Relaxed structures from a DFT study of these cases:
- tris(methylcyclopentadienyl)yttrium adsorbed on a full inhibitor layer of (dimethylamino)trimethylsilane (bound by SiMe3(NMe2) → SiC5H14N* + ½ H2; 2.0 per nm²) on bare W(110)
- the reaction Y(MeCp)3 → C18H20Y* + H* (by C-H scission; Y(MeCp)3 = tris(methylcyclopentadienyl)yttrium) at a full inhibitor layer of (dimethylamino)trimethylsilane (bound by SiMe3(NMe2) → SiC5H14N* + ½ H2; 2.0 per nm²) on bare W(110)
- the reaction [C5H14NSi]* + Y(MeCp)3 → MeCp* + [C5H14NSi]Y(MeCp)2* (Y(MeCp)3 = tris(methylcyclopentadienyl)yttrium) at a full inhibitor layer of (dimethylamino)trimethylsilane (bound by SiMe3(NMe2) → SiC5H14N* + ½ H2; 2.0 per nm²) on bare W(110)
- tris(methylcyclopentadienyl)yttrium adsorbed on a full inhibitor layer of (dimethylamino)trimethylsilane (bound by SiMe3(NMe2) → SiC5H14N* + ½ H2; 2.0 per nm²), less one molecule per cell, on bare W(110)
- the reaction Y(MeCp)3 → C18H20Y* + H* (by C-H scission; Y(MeCp)3 = tris(methylcyclopentadienyl)yttrium) at a full inhibitor layer of (dimethylamino)trimethylsilane (bound by SiMe3(NMe2) → SiC5H14N* + ½ H2; 2.0 per nm²), less one molecule per cell, on bare W(110)

They can include metastable forms and reference structures, such as a clean host or a free molecule. Learned potentials proposed many of the starting structures, and made any amorphous part.

A slab (C33H63N3Si3W84Y), relaxed in r2SCAN+rVV10 with the first 42 atoms held:
187
Lattice="12.9382 0 0 -5.9863 11.47 0 0 0 30" pbc="T T F"
W 3.862 0.273 6
W 11.586 0.819 6
W 6.373 1.365 6
W 1.159 1.912 6
W 8.883 2.458 6
W 3.669 3.004 6
W -1.545 3.55 6
W 6.179 4.096 6
W 0.965 4.643 6
W 8.69 5.189 6
W 3.476 5.735 6
W -1.738 6.281 6
W 5.986 6.827 6
W 0.772 7.374 6
W 8.497 7.92 6
W 3.283 8.466 6
W -1.931 9.012 6
W 5.793 9.558 6
W 0.579 10.104 6
W -4.635 10.651 6
W 3.09 11.197 6
W 0 0 8.235
W 7.724 0.546 8.235
W 2.51 1.092 8.235
W 10.235 1.639 8.235
W 5.021 2.185 8.235
W -0.193 2.731 8.235
W 7.531 3.277 8.235
W 2.317 3.823 8.235
W 10.042 4.37 8.235
W 4.828 4.916 8.235
W -0.386 5.462 8.235
W 7.338 6.008 8.235
W 2.124 6.554 8.235
W -3.09 7.101 8.235
W 4.635 7.647 8.235
W -0.579 8.193 8.235
W 7.145 8.739 8.235
W 1.931 9.285 8.235
W -3.283 9.832 8.235
W 4.441 10.378 8.235
W -0.772 10.924 8.235
W 5.805 9.547 10.442
W 3.869 0.269 10.473
W 11.586 0.824 10.47
W 6.369 1.379 10.463
W 1.166 1.917 10.477
W 8.883 2.459 10.487
W 3.667 2.988 10.473
W -1.546 3.55 10.462
W 6.183 4.115 10.475
W 0.957 4.638 10.475
W 8.682 5.183 10.49
W 3.472 5.724 10.465
W -1.745 6.264 10.48
W 5.98 6.829 10.471
W 0.777 7.387 10.478
W 8.488 7.905 10.475
W 3.281 8.471 10.476
W -1.932 9.014 10.466
W 0.583 10.111 10.486
W -4.623 10.668 10.475
W 3.073 11.186 10.472
W 0.028 0.029 12.613
W 10.276 1.651 12.615
W 5.063 2.179 12.605
W 2.288 3.862 12.645
W 4.789 4.92 12.611
W -0.413 5.478 12.623
W 2.118 6.571 12.621
W -3.111 7.086 12.621
W 4.597 7.668 12.602
W -0.593 8.189 12.625
W 7.136 8.767 12.6
W -3.272 9.809 12.615
W 4.435 10.356 12.608
W -0.739 10.915 12.612
W 7.766 0.511 12.669
W 2.529 1.074 12.744
W -0.18 2.705 12.682
W 7.553 3.26 12.666
W 9.99 4.381 12.728
W 7.31 6.058 12.749
W 1.888 9.232 12.811
C 9.408 0.266 14.305
H 4.224 10.894 14.492
C 0.779 3.469 14.564
C 8.925 3.764 14.648
H 7.883 3.288 14.706
H 1.811 3.964 14.657
H 9.971 1.122 14.766
N 2.581 1.197 15.13
H 4.633 1.698 15.068
H 0.163 4.235 15.065
H 6.462 11.42 15.132
H 9.513 3.003 15.179
H 5.111 5.923 15.178
N 7.219 6.102 15.155
N 1.946 9.326 15.177
H -2.653 7.137 15.292
H 6.297 7.997 15.312
H 8.069 8.04 15.334
H 3.572 3.067 15.399
H 5.976 4.389 15.394
H 2.723 7.371 15.37
H 3.947 8.647 15.413
H -0.163 9.548 15.358
H -4.051 10.661 15.375
H -2.3 10.895 15.433
H 0.434 7.889 15.503
H 5.958 0.315 15.56
Si 1.019 1.963 15.636
C 3.725 2.008 15.604
C 5.983 5.45 15.653
C 7.195 7.487 15.682
C 2.943 8.375 15.744
Si 2.338 11.035 15.673
C -3.26 11.322 15.736
Si 8.681 5.215 15.778
C 0.637 8.931 15.766
C -0.295 0.671 15.937
H 11.701 1.194 16.128
C -2.839 6.396 16.077
C 6.804 0.489 16.218
H 7.01 1.563 16.199
H -1.914 5.815 16.164
H 1.05 5.43 16.623
H 3.898 1.852 16.677
H 5.892 5.567 16.74
H -0.042 0.105 16.841
H 7.167 7.488 16.782
H 2.893 8.356 16.837
H -3.294 11.38 16.835
H 0.664 9.012 16.861
H -3 6.928 17.022
H 4.387 10.516 17.054
H 6.54 0.205 17.243
C 3.405 10.963 17.219
H 3.634 5.178 17.32
C 1.301 2.584 17.415
H 2.153 3.267 17.442
H 7.493 3.787 17.486
C 8.269 4.555 17.496
C 1.52 5.877 17.488
H 9.543 0.517 17.577
H 0.383 3.115 17.692
H 9.169 4.1 17.923
C 2.884 5.747 17.852
H 2.91 10.412 18.024
H 1.458 1.762 18.116
H 7.959 5.341 18.191
C 0.903 6.733 18.413
H -0.139 7.02 18.404
H -1.464 4.654 18.603
H 3.921 2.167 18.896
C 3.091 6.529 19.006
C 1.861 7.127 19.379
H 4.028 6.665 19.526
H -0.892 2.196 19.565
C -1.071 4.423 19.583
H 4.993 4.484 19.669
C 3.683 2.701 19.805
Y 1.588 4.435 19.769
C -0.768 3.134 20.089
C 4.258 3.916 20.219
H 1.844 9.131 20.16
H -0.931 6.423 20.547
C 1.658 8.105 20.494
C -0.78 5.356 20.6
H 2.18 1.377 20.793
C 2.769 2.283 20.803
H 0.637 8.076 20.88
H 2.337 7.913 21.327
C -0.299 3.282 21.407
C 3.696 4.28 21.466
C -0.284 4.66 21.729
H 4.441 6.286 21.732
C 2.79 3.251 21.828
H 0.017 2.481 22.058
C 4.09 5.44 22.325
H 2.231 3.215 22.75
H 3.258 5.785 22.943
H 4.902 5.164 23.004
H 0.491 6.259 22.951
C 0.04 5.269 23.057
H 0.726 4.647 23.633
H -0.865 5.392 23.66

A slab (C33H63N3Si3W84Y), relaxed in r2SCAN+rVV10 with the first 42 atoms held:
187
Lattice="12.9382 0 0 -5.9863 11.47 0 0 0 30" pbc="T T F"
W 3.862 0.273 6
W 11.586 0.819 6
W 6.373 1.365 6
W 1.159 1.912 6
W 8.883 2.458 6
W 3.669 3.004 6
W -1.545 3.55 6
W 6.179 4.096 6
W 0.965 4.643 6
W 8.69 5.189 6
W 3.476 5.735 6
W -1.738 6.281 6
W 5.986 6.827 6
W 0.772 7.374 6
W 8.497 7.92 6
W 3.283 8.466 6
W -1.931 9.012 6
W 5.793 9.558 6
W 0.579 10.104 6
W -4.635 10.651 6
W 3.09 11.197 6
W 0 0 8.235
W 7.724 0.546 8.235
W 2.51 1.092 8.235
W 10.235 1.639 8.235
W 5.021 2.185 8.235
W -0.193 2.731 8.235
W 7.531 3.277 8.235
W 2.317 3.823 8.235
W 10.042 4.37 8.235
W 4.828 4.916 8.235
W -0.386 5.462 8.235
W 7.338 6.008 8.235
W 2.124 6.554 8.235
W -3.09 7.101 8.235
W 4.635 7.647 8.235
W -0.579 8.193 8.235
W 7.145 8.739 8.235
W 1.931 9.285 8.235
W -3.283 9.832 8.235
W 4.441 10.378 8.235
W -0.772 10.924 8.235
W 5.812 9.564 10.449
W 3.861 0.267 10.476
W 11.595 0.823 10.477
W 6.367 1.379 10.453
W 1.174 1.919 10.517
W 8.881 2.47 10.478
W 3.664 2.995 10.478
W -1.537 3.559 10.461
W 6.184 4.114 10.471
W 0.952 4.633 10.488
W 8.685 5.189 10.482
W 3.462 5.713 10.478
W -1.745 6.259 10.476
W 5.977 6.833 10.461
W 0.775 7.383 10.478
W 8.49 7.911 10.472
W 3.28 8.474 10.473
W -1.928 9.003 10.453
W 0.59 10.108 10.478
W -4.626 10.657 10.469
W 3.078 11.189 10.463
W 10.222 1.67 12.566
W 5.069 2.158 12.606
W 4.831 4.914 12.604
W -0.411 5.412 12.643
W 2.097 6.582 12.619
W -3.107 7.076 12.617
W 4.602 7.706 12.584
W -0.579 8.162 12.593
W 7.111 8.792 12.596
W -3.276 9.773 12.616
W 4.424 10.381 12.622
W -0.7 10.907 12.572
W -0.023 0.043 12.713
W 7.769 0.526 12.667
W 2.589 1.056 12.707
W -0.188 2.717 12.694
W 7.542 3.262 12.651
W 9.973 4.385 12.749
W 7.301 6.076 12.717
W 1.882 9.248 12.806
W 2.3 3.786 12.856
H 3.173 5.317 13.611
C 9.444 0.302 14.301
H 4.331 10.982 14.475
H -2.219 9.983 14.555
H 9.951 1.205 14.734
C -0.126 1.286 14.701
H 7.888 3.216 14.695
C 8.875 3.802 14.679
H -0.039 2.412 14.782
H -4.024 9.729 14.75
H 4.909 5.718 14.912
H 11.834 1.07 15.147
C 2.358 3.699 15.129
N 6.996 6.025 15.072
N 2.665 0.221 15.17
H 4.724 0.512 15.19
H 9.506 3.089 15.226
H 5.86 4.225 15.206
N 1.848 9.445 15.17
C -3.129 10.241 15.155
H 1.948 2.705 15.295
H -3.234 7.332 15.277
H 5.909 7.822 15.263
H 7.663 8.015 15.315
H 3.423 3.631 15.367
H 2.323 7.399 15.396
H 0.11 8.255 15.388
H 3.727 8.485 15.378
H -0.178 10.012 15.394
H -0.38 4.811 15.458
C 5.774 5.285 15.451
H 6.537 1.28 15.59
C 6.839 7.38 15.636
C 2.704 8.366 15.735
C 0.492 9.223 15.731
Si 2.43 11.093 15.704
C 3.866 0.768 15.818
Si 8.458 5.224 15.795
Si 1.07 0.584 15.929
H 3.82 1.85 15.899
H 6.661 9.976 15.866
H -2.179 6.137 15.974
C -3.184 6.551 16.046
C 1.749 4.673 16.071
C 0.41 5.141 16.124
H -2.94 9.811 16.148
C 7.144 0.814 16.363
H 5.561 5.398 16.52
C 7.197 10.53 16.639
H 6.802 7.357 16.735
H 4.02 0.336 16.817
H 2.681 8.379 16.827
H 0.526 9.208 16.83
H 7.729 1.601 16.853
H -1.976 4.268 16.922
H -3.299 7.029 17.026
H 4.39 10.168 17.004
H 6.504 0.366 17.127
C 2.446 5.343 17.114
C 0.302 6.115 17.142
H -5.06 9.854 17.159
C 3.527 10.803 17.201
H 2.053 2.462 17.297
H 3.495 5.212 17.339
H 7.114 3.851 17.396
H -0.585 6.676 17.395
H 6.461 10.873 17.373
C 1.533 1.521 17.502
H 11.471 1.738 17.49
C 7.89 4.615 17.484
H 9.868 0.301 17.564
C 1.561 6.241 17.765
C -1.814 3.879 17.911
H 4.271 3.16 17.981
H 8.725 4.178 18.033
H 2.955 10.35 18.017
H 2.208 0.91 18.103
H 0.618 1.641 18.091
H 7.489 5.427 18.099
C 11.414 2.54 18.214
H 1.813 6.936 18.553
Y 0.737 3.999 18.712
C 4.327 2.885 19.041
H 4.378 1.796 19.091
C -1.807 4.609 19.119
H -2.02 5.663 19.232
H 5.277 3.273 19.417
C 11.581 2.411 19.62
H 12.433 0.437 19.8
C 3.178 3.409 19.848
H 3.491 5.601 19.8
C -1.544 3.696 20.169
C 2.92 4.757 20.157
C 11.804 1.133 20.363
H 2.149 1.551 20.537
C 2.202 2.631 20.534
H 10.857 0.618 20.554
C 1.787 4.823 21.005
H -1.502 3.944 21.219
H -0.657 1.303 21.329
C 1.371 3.498 21.266
H 1.364 5.721 21.434
H 0.563 3.203 21.914

A slab (C33H63N3Si3W84Y), relaxed in r2SCAN+rVV10 with the first 42 atoms held:
187
Lattice="12.9382 0 0 -5.9863 11.47 0 0 0 30" pbc="T T F"
W 3.862 0.273 6
W 11.586 0.819 6
W 6.373 1.365 6
W 1.159 1.912 6
W 8.883 2.458 6
W 3.669 3.004 6
W -1.545 3.55 6
W 6.179 4.096 6
W 0.965 4.643 6
W 8.69 5.189 6
W 3.476 5.735 6
W -1.738 6.281 6
W 5.986 6.827 6
W 0.772 7.374 6
W 8.497 7.92 6
W 3.283 8.466 6
W -1.931 9.012 6
W 5.793 9.558 6
W 0.579 10.104 6
W -4.635 10.651 6
W 3.09 11.197 6
W 0 0 8.235
W 7.724 0.546 8.235
W 2.51 1.092 8.235
W 10.235 1.639 8.235
W 5.021 2.185 8.235
W -0.193 2.731 8.235
W 7.531 3.277 8.235
W 2.317 3.823 8.235
W 10.042 4.37 8.235
W 4.828 4.916 8.235
W -0.386 5.462 8.235
W 7.338 6.008 8.235
W 2.124 6.554 8.235
W -3.09 7.101 8.235
W 4.635 7.647 8.235
W -0.579 8.193 8.235
W 7.145 8.739 8.235
W 1.931 9.285 8.235
W -3.283 9.832 8.235
W 4.441 10.378 8.235
W -0.772 10.924 8.235
W 3.863 0.267 10.477
W 11.594 0.82 10.47
W 6.367 1.38 10.453
W 1.173 1.914 10.504
W 8.882 2.473 10.475
W 3.656 2.988 10.478
W -1.536 3.561 10.453
W 6.179 4.115 10.48
W 0.955 4.629 10.488
W 8.682 5.19 10.483
W 3.46 5.713 10.491
W -1.744 6.264 10.469
W 5.975 6.831 10.469
W 0.778 7.378 10.484
W 8.488 7.908 10.474
W 3.279 8.467 10.482
W -1.929 9.004 10.455
W 5.809 9.56 10.451
W 0.588 10.104 10.478
W -4.624 10.655 10.468
W 3.077 11.187 10.458
W 10.224 1.671 12.548
W 5.082 2.161 12.605
W 4.818 4.885 12.605
W -0.406 5.43 12.629
W 2.091 6.543 12.649
W -3.106 7.081 12.613
W 4.596 7.694 12.617
W -0.584 8.171 12.603
W 7.105 8.772 12.596
W -3.282 9.787 12.615
W 4.416 10.365 12.619
W -0.707 10.909 12.578
W 12.912 0.034 12.688
W 7.761 0.526 12.655
W 2.592 1.071 12.702
W -0.182 2.735 12.661
W 7.56 3.27 12.661
W 9.994 4.384 12.732
W 7.312 6.059 12.737
W 2.315 3.811 12.843
W 1.869 9.259 12.799
H 3.774 6.417 13.71
C 9.441 0.33 14.269
H 4.293 10.985 14.471
C -0.194 1.295 14.612
H -2.221 10.103 14.615
H 9.965 1.225 14.691
H -0.078 2.426 14.704
H 7.951 3.294 14.72
C 8.98 3.794 14.665
H -4.018 9.814 14.754
H 2.097 3.157 14.885
C 2.63 4.147 15.017
H 11.771 1.108 15.085
N 7.188 6.046 15.148
N 2.617 0.323 15.182
H 9.586 3.054 15.206
H 5.105 5.749 15.224
H -2.814 7.288 15.173
N 1.845 9.53 15.187
C -3.145 10.345 15.188
H 4.667 0.619 15.343
H 3.655 3.895 15.297
H 6.121 7.851 15.348
H 7.883 8.033 15.327
H 6.055 4.254 15.364
H 0.144 8.298 15.444
H 3.747 8.613 15.389
H -0.195 10.046 15.394
H 6.505 1.35 15.523
H 2.366 7.512 15.471
H -0.173 4.933 15.697
C 6.011 5.306 15.651
C 7.064 7.413 15.691
Si 2.409 11.187 15.685
Si 8.7 5.259 15.767
C 2.732 8.493 15.771
C 0.498 9.287 15.756
Si 0.992 0.668 15.865
C 3.767 0.913 15.885
H 3.722 1.999 15.888
C -2.916 6.562 15.992
H 6.726 9.983 15.974
C 2.023 4.962 16.085
H -1.941 6.082 16.089
H -2.991 9.928 16.192
C 7.107 0.906 16.313
C 0.651 5.298 16.302
H 5.946 5.386 16.744
C 7.195 10.646 16.703
H 7.669 1.708 16.803
H 7.07 7.407 16.792
H 3.841 0.546 16.92
H 1.994 2.643 16.946
H -3.118 7.121 16.914
H 2.728 8.546 16.861
H 0.53 9.308 16.856
H 4.368 10.304 17.014
H 6.465 0.452 17.072
C 2.761 5.634 17.087
H 3.832 5.597 17.183
C 3.534 10.984 17.18
C 1.256 1.9 17.258
H -5.032 10.073 17.302
H 9.928 0.499 17.436
H 0.272 2.356 17.413
C 0.578 6.221 17.361
H 6.414 11.005 17.378
C 8.348 4.655 17.516
H 7.582 3.878 17.553
H -0.312 6.713 17.718
H 9.26 4.231 17.945
C 1.878 6.409 17.883
H 2.98 10.631 18.055
H 1.578 1.388 18.166
H 11.224 2.783 18.213
H 4.74 3.714 18.248
H 8.036 5.462 18.187
H -1.713 5.419 18.603
H 2.159 7.109 18.657
Y 1.383 4.114 18.871
C -1.246 3.301 19.041
H 4.561 6.503 18.951
C 4.109 3.674 19.125
H 3.546 1.524 19.207
C -1.261 4.689 19.254
H -0.239 0.654 19.476
C 3.473 2.516 19.629
C 3.819 4.753 19.992
C 4.432 6.117 19.965
C -0.597 2.678 20.145
C -0.494 1.206 20.385
H 5.422 6.097 20.429
C -0.584 4.953 20.466
H 3.829 6.836 20.523
H 11.491 0.801 20.74
C 2.775 2.87 20.798
H -0.44 5.924 20.919
C -0.21 3.706 21.025
C 2.971 4.255 21.01
H 0.257 0.971 21.141
H 2.204 2.201 21.422
H 2.596 4.832 21.845
H 0.293 3.565 21.969

A slab (C15H42N3Si3W84), relaxed in r2SCAN+rVV10 with the first 42 atoms held:
147
Lattice="12.9382 0 0 -5.9863 11.47 0 0 0 25" pbc="T T F"
W 3.862 0.273 6
W 11.586 0.819 6
W 6.373 1.365 6
W 1.159 1.912 6
W 8.883 2.458 6
W 3.669 3.004 6
W -1.545 3.55 6
W 6.179 4.096 6
W 0.965 4.643 6
W 8.69 5.189 6
W 3.476 5.735 6
W -1.738 6.281 6
W 5.986 6.827 6
W 0.772 7.374 6
W 8.497 7.92 6
W 3.283 8.466 6
W -1.931 9.012 6
W 5.793 9.558 6
W 0.579 10.104 6
W -4.635 10.651 6
W 3.09 11.197 6
W 0 0 8.235
W 7.724 0.546 8.235
W 2.51 1.092 8.235
W 10.235 1.639 8.235
W 5.021 2.185 8.235
W -0.193 2.731 8.235
W 7.531 3.277 8.235
W 2.317 3.823 8.235
W 10.042 4.37 8.235
W 4.828 4.916 8.235
W -0.386 5.462 8.235
W 7.338 6.008 8.235
W 2.124 6.554 8.235
W -3.09 7.101 8.235
W 4.635 7.647 8.235
W -0.579 8.193 8.235
W 7.145 8.739 8.235
W 1.931 9.285 8.235
W -3.283 9.832 8.235
W 4.441 10.378 8.235
W -0.772 10.924 8.235
W 3.869 0.271 10.476
W 11.59 0.817 10.476
W 6.368 1.376 10.46
W 1.16 1.904 10.487
W 8.88 2.467 10.479
W 3.661 2.99 10.475
W -1.537 3.559 10.458
W 6.184 4.114 10.478
W 0.957 4.632 10.474
W 8.683 5.189 10.487
W 3.474 5.73 10.466
W -1.745 6.266 10.473
W 5.979 6.83 10.472
W 0.776 7.381 10.484
W 8.487 7.909 10.474
W 3.28 8.468 10.481
W -1.934 9.012 10.461
W 5.812 9.559 10.45
W 0.585 10.105 10.487
W -4.621 10.663 10.476
W 3.073 11.183 10.46
W 10.215 1.654 12.552
W 5.077 2.171 12.612
W 2.31 3.806 12.631
W 4.8 4.911 12.61
W -0.407 5.431 12.63
W 2.114 6.538 12.624
W -3.102 7.083 12.615
W 4.598 7.665 12.605
W -0.588 8.174 12.616
W 7.12 8.783 12.6
W -3.278 9.812 12.607
W 4.425 10.353 12.612
W -0.729 10.903 12.604
W -0.008 0.043 12.693
W 7.756 0.504 12.669
W 2.573 1.095 12.749
W -0.199 2.734 12.682
W 7.554 3.268 12.669
W 9.992 4.382 12.735
W 7.305 6.061 12.746
W 1.88 9.225 12.809
C 9.448 0.27 14.286
H 4.351 10.96 14.441
C -0.18 1.362 14.636
H 9.954 1.164 14.733
H -0.758 2.345 14.651
H 7.914 3.304 14.726
C 8.946 3.795 14.661
H -2.727 10.223 14.908
H 12.005 0.713 15.104
N 2.646 0.776 15.135
H 9.547 3.051 15.2
H 5.098 5.814 15.163
N 7.194 6.097 15.15
H -2.747 7.267 15.177
N 1.857 9.359 15.22
H -4.475 10.455 15.234
H 4.727 0.631 15.324
H 6.184 7.943 15.33
H 7.95 8.07 15.309
H 4.107 2.281 15.436
H 2.318 3.902 15.358
H 6.034 4.327 15.397
H 2.219 7.291 15.434
H 0.071 8.242 15.403
H -0.162 9.999 15.395
H 3.677 8.29 15.459
C -3.475 10.815 15.48
C 5.99 5.387 15.647
C 3.916 1.245 15.722
H 6.645 1.163 15.704
C 7.113 7.477 15.68
Si 2.521 10.99 15.714
Si 1.222 1.66 15.801
Si 8.699 5.276 15.751
C 2.642 8.234 15.795
C 0.48 9.196 15.755
H -1.91 5.994 16.034
C -2.866 6.524 15.976
C 1.7 3.436 16.133
H 0.794 4.045 16.208
C 7.263 0.686 16.463
H -3.269 10.642 16.546
H 5.885 5.506 16.733
H 4.626 10.061 16.733
H 3.907 1.157 16.819
H 7.117 7.479 16.78
H -3.02 7.066 16.916
H 2.602 8.246 16.892
H 0.488 9.19 16.855
H 7.847 1.47 16.958
H 2.241 3.504 17.084
C 3.799 10.693 17.063
H 6.628 0.221 17.22
H 10.206 0.194 17.346
H -5.609 11.391 17.408
C 0.774 0.936 17.48
H 7.607 3.881 17.545
C 8.374 4.657 17.504
H -0.011 1.562 17.919
H 9.304 4.221 17.888
H 3.372 10.249 17.966
H 1.61 0.929 18.185
H 8.089 5.456 18.193

A slab (C33H63N3Si3W84Y), relaxed in r2SCAN+rVV10 with the first 42 atoms held:
187
Lattice="12.9382 0 0 -5.9863 11.47 0 0 0 30" pbc="T T F"
W 3.862 0.273 6
W 11.586 0.819 6
W 6.373 1.365 6
W 1.159 1.912 6
W 8.883 2.458 6
W 3.669 3.004 6
W -1.545 3.55 6
W 6.179 4.096 6
W 0.965 4.643 6
W 8.69 5.189 6
W 3.476 5.735 6
W -1.738 6.281 6
W 5.986 6.827 6
W 0.772 7.374 6
W 8.497 7.92 6
W 3.283 8.466 6
W -1.931 9.012 6
W 5.793 9.558 6
W 0.579 10.104 6
W -4.635 10.651 6
W 3.09 11.197 6
W 0 0 8.235
W 7.724 0.546 8.235
W 2.51 1.092 8.235
W 10.235 1.639 8.235
W 5.021 2.185 8.235
W -0.193 2.731 8.235
W 7.531 3.277 8.235
W 2.317 3.823 8.235
W 10.042 4.37 8.235
W 4.828 4.916 8.235
W -0.386 5.462 8.235
W 7.338 6.008 8.235
W 2.124 6.554 8.235
W -3.09 7.101 8.235
W 4.635 7.647 8.235
W -0.579 8.193 8.235
W 7.145 8.739 8.235
W 1.931 9.285 8.235
W -3.283 9.832 8.235
W 4.441 10.378 8.235
W -0.772 10.924 8.235
W -1.539 3.561 10.449
W 3.869 0.276 10.486
W 11.593 0.815 10.47
W 6.375 1.385 10.47
W 1.172 1.91 10.473
W 8.885 2.461 10.49
W 3.662 2.982 10.492
W 6.188 4.111 10.482
W 0.975 4.649 10.495
W 8.687 5.185 10.479
W 3.478 5.724 10.461
W -1.748 6.277 10.473
W 5.978 6.826 10.462
W 0.759 7.351 10.485
W 8.486 7.906 10.468
W 3.274 8.454 10.469
W -1.94 9.019 10.454
W 5.794 9.557 10.452
W 0.58 10.111 10.475
W -4.622 10.669 10.488
W 3.086 11.206 10.472
W 10.296 1.66 12.607
W 5.105 2.182 12.63
W -0.192 2.684 12.63
W 2.356 3.818 12.643
W 4.798 4.913 12.624
W -3.131 7.09 12.6
W 4.575 7.668 12.578
W 7.12 8.771 12.605
W 1.933 9.294 12.594
W -3.277 9.793 12.603
W -0.712 10.923 12.587
W 6.953 11.429 12.624
W 7.8 0.542 12.741
W 7.567 3.272 12.684
W 9.989 4.399 12.725
W -0.43 5.422 12.694
W 7.276 6.064 12.707
W -0.55 8.187 12.662
W 4.409 10.361 12.668
W 2.558 1.054 12.824
W 2.106 6.526 12.798
C 1.386 2.664 14.382
C 0.246 6.813 14.446
C 9.436 0.48 14.46
H 10.216 1.323 14.598
H 0.291 2.987 14.562
H -0.29 7.831 14.632
H 4.134 11.031 14.623
C 8.969 4.004 14.719
H 7.967 3.465 14.775
H 1.919 3.586 14.761
C -0.445 5.625 15.002
H 4.996 5.64 15.028
C 1.63 6.715 15.006
H 1.412 9.69 14.991
H 6.857 10.914 14.972
H -1.515 5.619 15.112
N 7.039 6.156 15.093
H -2.749 7.451 15.056
H 7.474 8.234 15.103
H -3.961 9.958 15.058
N 2.903 0.405 15.18
H 4.99 0.527 15.198
H 2.228 7.605 15.157
H 5.753 7.819 15.233
H -2.184 9.972 15.18
H 9.617 3.306 15.266
H 6.082 4.274 15.388
H 4.181 2.064 15.505
C 6.76 7.53 15.55
H 3.631 9.108 15.549
C -3.104 10.454 15.536
C 5.91 5.334 15.571
C 4.139 0.989 15.71
Si 1.479 1.33 15.667
H 6.611 1.679 15.65
Si 8.601 5.519 15.742
C 0.007 0.198 15.774
H 12.034 0.795 15.767
C 0.394 5.077 16.032
C 1.608 5.704 16.046
C -3.181 6.98 15.954
C 1.228 9.809 16.073
Si 8.756 0.57 16.222
H 0.369 10.47 16.178
H 3.42 4.614 16.409
H -3.737 7.756 16.487
H 0.975 8.808 16.452
C 7.21 1.546 16.55
H 5.73 5.503 16.642
H -2.35 6.692 16.602
H 6.83 7.608 16.647
C 3.512 9.406 16.603
H -3.177 10.306 16.625
H 0.106 4.254 16.677
H 7.005 11.109 16.718
H 4.222 0.822 16.795
N 2.4 10.357 16.776
H 7.498 2.533 16.914
C 2.782 5.366 16.896
H 4.45 9.828 16.962
H 10.368 2.214 17.098
H 3.421 6.237 17.065
H 3.318 8.471 17.168
H -1.138 8.947 17.169
H 6.61 1.069 17.332
C 10.025 1.231 17.436
C 1.737 1.943 17.426
H 2.53 2.683 17.52
H 10.909 0.61 17.566
C 8.318 5.067 17.56
H 7.507 4.361 17.74
H 0.816 2.384 17.817
H 2.476 4.966 17.866
H 9.237 4.621 17.958
H 1.985 1.093 18.072
H 8.118 5.962 18.159
C -0.883 8.975 18.217
H 5.299 7.9 18.336
H 9.552 1.369 18.413
H -0.438 6.835 18.644
H -1.138 11.123 18.759
Y 1.654 9.383 18.938
C -0.509 7.856 18.999
C -0.878 10.114 19.049
H 4.787 10.548 19.081
H 4.458 6.636 19.241
C 4.947 7.609 19.328
C 4.11 10.035 19.745
C 4.043 8.636 19.931
H 5.834 7.471 19.953
C -0.329 8.288 20.339
C -0.535 9.687 20.36
C 3.182 10.656 20.621
H 9.014 0.25 20.737
C 3.053 8.392 20.918
H 0.436 6.49 21.234
H -0.489 10.317 21.237
H 2.785 7.419 21.303
C 2.544 9.636 21.36
C -0.104 7.395 21.516
H -1.062 7.081 21.94
H 1.796 9.782 22.123
H 0.454 7.89 22.312
